Computed values

DFT-LDA predicts that MgZn2Cd2Te5 (space group P1) has a directionally averaged hole effective mass (harmonic mean) of 0.199 m₀.
optB88-vdW gives Ca2SrAs2 (space group P-3m1) (+1.2% (0001) biaxial strain) a volume of 30.8 Å3/atom.
PET-OMAD-S (machine-learned potential) gives L1₁-ordered CuPt a volume of 13.4 Å3/atom.
DFT (r2SCAN) predicts that monoclinic Ga2O3 ([100] axis strained uniaxially by -2.4%) has a cell parameter a of 11.99 Å, a unit-cell edge length b of 3.069 Å, a c-axis lattice parameter of 5.873 Å, a crystal density of 5.935 g/cm³, an average nearest-neighbor distance of 1.862 Å and a shortest Ga–neighbor distance in the first coordination shell of 1.840 Å. In experiments on Ga2O3 (C2/m), a = 4.982, c = 13.433 Å (298 K, on the paper's own axes). In experiments on unstrained Ga2O3 (β, C2/m), the density is 5.88 g/cm³ (X-ray density).
DFT (r2SCAN) predicts that Sr4BaN2O2 (space group C2/m) has an enthalpy of formation of -1.48 eV per atom.
rVV10 gives ZnHg3PbS5 (space group R3m) (remark: doubtful: it includes the strain energy of another functional's geometry) an enthalpy of formation of -0.34 eV per atom.
PET-OMAD-S (machine-learned potential) gives SnAg2Au2Sb (space group R3m) a C44 of 10.18 GPa, a Hill-averaged Poisson ratio of 0.459, a polycrystalline longitudinal sound velocity of 2.922 km s⁻¹, a vt (polycrystal) of 0.807 km s⁻¹ and a Debye temperature (elastic) of 97.79 K.
SevenNet-l3i5 (machine-learned potential) predicts that Bi2CuF8 (space group C2/m) (remark: without LO-TO splitting) has a highest phonon wavenumber at q = 0 (without LO–TO splitting) of 498 cm^-1.
HSE06+D3 predicts that InSe (space group C2/m) (+1.5% (100) biaxial strain) (remark: without LO-TO splitting) has a highest phonon wavenumber at q = 0 (without LO–TO splitting) of 227 cm^-1. When unstrained InSe (γ (3R), R3m) is measured, the highest zone-centre phonon is 225 cm⁻¹ (single crystal, A1 nonpolar mode, Raman scattering).
hybrid DFT (HSE06) predicts that PdPt3 (space group I4/mmm) (remark: without LO-TO splitting) has a highest phonon wavenumber at q = 0 (without LO–TO splitting) of 207 cm^-1.
BEEF-vdW predicts that In3PtPd2 (space group P-3m1) has an enthalpy of formation of -0.45 eV per atom.
r2SCAN+D3(BJ)-ATM gives TaAlCa2O6 (space group R-3) a mean clamped-ion dielectric constant of 4.004, an orientationally averaged refractive index in the long-wavelength limit of 2.001 and an optical birefringence (extraordinary minus ordinary) of -0.031.
PBEsol on HSE06 bands + SOC predicts that YKSSe (space group R3m) has a one-third of the trace of the electron mobility tensor at room temperature of 30.27 cm²/(V s), an in-plane (basal) electron mobility at room temperature of 33.47 cm²/(V s) and a 300 K electron mobility along the crystallographic c-axis of 23.89 cm²/(V s).
DFT (PBEsol) predicts that Al2MgSiO6 (space group R-3) has an electron effective mass of 0.39 m₀.
DFT (PBEsol) predicts that Ga5As4Sb (space group R3m) has a G_Hill of 37.86 GPa, a VRH-averaged elastic modulus E of 94.91 GPa, a C11 of 119.2 GPa, a C12 of 40.40 GPa, a C13 of 31.82 GPa and a C33 of 130.6 GPa.
GW (G0W0@HSE06) predicts that SnAg3NaSe4 (space group P-43m) has a theoretical smallest direct gap of 1.687 eV.
PET-MAD-S 1.6 (machine-learned potential) gives InScY2N4 (space group P4/mmm) (-0.5% (001) biaxial strain) a frequency of the lowest Γ-point optical mode (negative values denote imaginary frequencies) of -101.7 cm^-1.
MS2 predicts that Ga2InPAs2 (space group I-4m2) has a theoretical band-gap energy of 0.77 eV.
GW (G0W0@HSE06) predicts that TeSeO6 (space group R-3) has a theoretical band-gap energy of 3.27 eV.
PBEsol+D3(BJ) predicts that AlBiO3 (space group P4mm) has a theoretical band-gap energy of 1.82 eV.
PET-OMat-S (machine-learned potential) predicts that GaRh (space group Pm-3m) (constrained to the CoGa lattice) (remark: without LO-TO splitting) has a highest phonon wavenumber at q = 0 (without LO–TO splitting) of 264 cm^-1.
optB88-vdW gives PdNbTi2 (space group Cmmm) an electronic density of states near the Fermi level (within about 0.4 eV) of 1.022 states/eV per atom.
DFT (PBEsol) predicts that Pb2Zn4Se4TeS (space group Cm) (constrained to the Zn4Hg2Se4TeS lattice) (remark: without LO-TO splitting) has a highest phonon wavenumber at q = 0 (without LO–TO splitting) of 276 cm^-1.
MVS gives CsCl-type CoSi (-0.75% (001) biaxial strain) an electronic density of states near the Fermi level (within about 0.2 eV) of 0.665 states/eV per atom, a mean carrier speed at the Fermi energy of 2.417 10⁵ m/s, a spin polarization near the Fermi level of -68.96 % and a largest local magnetic moment (spin contribution) of 0.780 μB.
hybrid DFT (HSE06) predicts that In3Ag3TeSe5 (space group Cm) has a mixing energy relative to AgInSe2 and AgInTe2 in the R-3m structure of 5.103 meV/atom and an electronic density of states near the Fermi level (within about 0.4 eV) of 0.239 states/eV per atom.
PBEsol+D3(BJ) predicts that GaLiS2 (space group P-4m2) has an electron effective mass of 0.24 m₀.
hybrid DFT (HSE06) gives RbHI2 (space group I4/mcm) (on the lattice of CsHI2) a theoretical band-gap energy of 4.49 eV.
TPSS gives Zn3Sc (space group P63/mmc) (constrained to the TiZn3 lattice) an electronic density of states near the Fermi level (within about 0.2 eV) of 0.495 states/eV per atom.
PET-MAD-S 1.6+D3(BJ) (machine-learned potential) gives TeCl3 (space group Cm) a frequency of the lowest Γ-point optical mode (negative values denote imaginary frequencies) of 49.50 cm^-1.
HSE06+D3 gives Te2Se (space group P63mc) ([1-100] axis strained uniaxially by +3%) a frequency of the lowest Γ-point optical mode (negative values denote imaginary frequencies) of 14.13 cm^-1.
DFT (PBEsol) gives TiNb5In2 (space group I4/mmm) a bulk modulus B of 150 GPa.
DFT (r2SCAN) gives ReK2RbO4 (space group I-4) (+0.8% (001) biaxial strain) (remark: without LO-TO splitting) a highest phonon wavenumber at q = 0 (without LO–TO splitting) of 858 cm^-1.